DFT results

* ordered Y$_{3}$In$_{0.5}$Al$_{0.5}$N$_{4}$ (P$\bar{4}$2m): LDA average electron effective mass 0.28 mₑ
* B$_{4}$N$_{3}$P (Cm), -1.5% biaxial strain parallel to (001): r²SCAN average electron effective mass 0.43 mₑ
* GeIn$_{2}$O$_{7}$Si (Cm), +3.6% biaxial strain parallel to (001): GGA-PBE average electron effective mass 0.27 mₑ
* AlLa$_{2}$O$_{6}$Sc (C2/m), -1.5% biaxial strain parallel to (100): LDA average electron effective mass 0.84 mₑ
* Al$_{2}$LaLuO$_{6}$ (P$\bar{3}$m1), +2.25% biaxial strain parallel to (11$\bar{2}$0): GGA-PBE average electron effective mass 0.38 mₑ
* GaS, two-dimensional crystal: GGA-PBEsol average electron effective mass 0.52 mₑ
* GaO$_{3}$Sc (Cm), -1.6% biaxial strain parallel to (010): r²SCAN average electron effective mass 0.46 mₑ
* Li$_{2}$NbO$_{6}$Sb (P4/m): GGA-PBEsol average electron effective mass 0.35 mₑ
* LuNbO4 (P-4m2): r²SCAN (remark: doubtful) average electron effective mass 0.68 mₑ
* ordered LiTa$_{0.5}$Nb$_{0.5}$O$_{3}$ (C2), (100)-plane biaxial strain: +2%, cell clamped out of plane: GGA-PBEsol (remark: doubtful) average electron effective mass 3.79 mₑ
* Sr2HfTiO6 (Amm2), +3% biaxial strain in the (001) plane: GGA-PBEsol average electron effective mass 2.84 mₑ
* rock-salt SSr (Fm$\bar{3}$m), ε_[001] = +1%, uniaxial: PBEsol+D3(BJ) (remark: doubtful) average electron effective mass 0.39 mₑ